DFT results

Q: What does optB88-vdW give for Sn2Au2Te3 (Cmce)?
A: The calculated band gap is 0.0 eV.

Q: What does rVV10 give for C2H9N11O8 (C2/c) (remark: without LO-TO splitting)?
A: The top zone-centre optical mode is 3485 cm-1.

Q: What does DFT (PBEsol) give for Sn5Ge10C (P3m1)?
A: The calculated band gap is 0.0 eV.

Task: estimate the DFT (PBEsol) result for Au4W (I4/m) (ε_[100] = +1%, uniaxial) (remark: doubtful: the average over energy may be far from the value at the Fermi level itself, and can even change the other way).
Answer: DOS near EF (about ±0.2 eV) 0.972 states/eV per atom

Task: estimate the DFT (PBEsol) result for Zn4Cd3S5Se2 (R3m).
Answer: V/N 22 A^3/atom

Q: What does DFT (PBEsol) give for Al7P2Bi3Sb2 (Cm)?
A: The V/N is 27 A^3/atom.

Q: What does SCAN give for PbPtO4 (I41md) (remark: doubtful: it includes the strain energy of another functional's geometry)?
A: The formation energy per atom is -0.8 eV per atom.

Q: What does DFT (r2SCAN) give for dimanganese diphosphate (P2_1/c)?
A: The hole conductivity effective mass (directional harmonic mean) is 1.642 m0 and the maximum atom-resolved spin moment is 4.588 Bohr magnetons.